Mn2CoAl (space group F-43m); DFT-r2SCAN; average vacancy-set energy: 1.24 eV
TcSi (space group P213); DFT-r2SCAN; average vacancy-set energy: 2.13 eV
Gd-Rh-Zn compound GdRh₂Zn (space group P4/mmm); DFT-r2SCAN; average vacancy-set energy: 1.38 eV
uranium iron germanide (U₃Fe₆Ge₂) (space group Im3̄m); DFT-r2SCAN; average vacancy-set energy: 1.65 eV
Ho-Mg-In compound HoMgIn (space group P6̄2m); DFT-r2SCAN; average vacancy-set energy: 1.76 eV
Cr-Os compound CrOs₃ (space group P6₃/mmc); DFT-r2SCAN; average vacancy-set energy: 3.01 eV
Sr3CuGa2 (space group C2/c); DFT-r2SCAN; average vacancy-set energy: 1.06 eV
hexagonal Fe₃Ge; DFT-r2SCAN; average vacancy-set energy: 1.20 eV
Co-Ru compound CoRu₃ (space group P6₃/mmc); DFT-r2SCAN; average vacancy-set energy: 2.17 eV
alpha-strontium disilicide; DFT-r2SCAN; average vacancy-set energy: 1.10 eV
SrCa2Mg (space group P4mm); DFT-r2SCAN; average vacancy-set energy: 1.03 eV
Ti3Ge2 (space group P4/mbm); DFT-r2SCAN; average vacancy-set energy: 2.27 eV
Fe-Rh-Ga compound FeRh₅Ga₄ (space group P4/mmm); DFT-r2SCAN; average vacancy-set energy: 0.24 eV
Hf-Ta-Mn compound HfTaMn (space group I4mm); DFT-r2SCAN; average vacancy-set energy: 1.64 eV
strontium ruthenium silicide (SrRuSi) (space group P4/nmm); DFT-r2SCAN; average vacancy-set energy: 2.46 eV
lithium nickel antimonide (LiNiSb) (space group F4̄3m); DFT-r2SCAN; average vacancy-set energy: 1.19 eV
Ti3NiSi3 (space group C2/m); DFT-r2SCAN; average vacancy-set energy: 1.88 eV
eta2-CuAl; DFT-PBEsol; average vacancy-set energy: 0.73 eV
MgCu2Ga3 (space group Immm); DFT-r2SCAN; average vacancy-set energy: 0.67 eV
L10 FeNi; DFT-r2SCAN; average vacancy-set energy: 1.89 eV
calcium cobalt silicide (CaCo₂Si₃) (space group Cmcm); DFT-r2SCAN; average vacancy-set energy: 1.26 eV
Mo-Cr compound MoCr₇ (space group R3̄m); DFT-PBEsol; average vacancy-set energy: 2.62 eV
BaPdGe3 (space group I4mm); DFT-r2SCAN; average vacancy-set energy: 1.19 eV
yttrium rhodium silicide (YRhSi₂) (space group Cmcm); DFT-r2SCAN; average vacancy-set energy: 1.67 eV
Mn5Ga (space group Cmmm); DFT-r2SCAN; average vacancy-set energy: 1.40 eV
radium platinum silicide (RaPtSi₃) (space group I4mm); DFT-r2SCAN; average vacancy-set energy: 1.11 eV
Mn-Au compound Mn₃Au₁₁ (space group C2/m); DFT-r2SCAN; average vacancy-set energy: 0.67 eV
Fe-Rh-Sn compound Fe₃Rh₃Sn₂ (space group Pmmm); DFT-r2SCAN; average vacancy-set energy: 0.70 eV
lanthanum gallium germanide (LaGaGe) (space group P3m1); DFT-r2SCAN; average vacancy-set energy: 1.18 eV
alpha-ZrSi (space group Pnma); DFT-r2SCAN; average vacancy-set energy: 2.49 eV
cobalt nickel silicide (CoNiSi₄) (space group Fd3̄m); DFT-r2SCAN; average vacancy-set energy: 1.88 eV
Hf₃Ni₄Ge₂Si₂ (space group Immm); DFT-r2SCAN; average vacancy-set energy: 1.65 eV